First-principles data

Within hybrid DFT (HSE06), GaAl5SbAs5 (space group Pmm2, orthorhombic) (shear strain of +3% between the [100] and [010] directions) is found to have a mean nearest-neighbour distance of 2.482 Å, a smallest first-neighbour distance of aluminum of 2.468 Å and a longest Al–neighbour distance in the first coordination sphere of 2.611 Å.